First-principles data

compound	case	method	remark	result
P substituting for In near the interface of Al2O3 with In-terminated InP(001)	0.4 Å into the InP from interface 1, the upper cation-terminated (001) face of InP against Al2O3, at a site bonded to 3 O + 2 P	HISS	one site in one model; a metastable level in HSE06; a charge may be bound only by the small cell; the same calculation in HSE06 missed its lab check	transition level above valence band of InP (+1/0) 0.72 eV
a single Al adatom on Cu(110) under 1.5% of biaxial tension	-	transition-state theory on PBEsol with r2SCAN+rVV10's prefactor	not checked against measurements	rate per path of hopping in the second easiest direction (25 °C) 3.5e-07 s⁻¹; rate per path of hopping in the second easiest direction (100 °C) 0.0025 s⁻¹; rate per path of hopping in the second easiest direction (250 °C) 64 s⁻¹; rate per path of hopping in the second easiest direction (400 °C) 18000 s⁻¹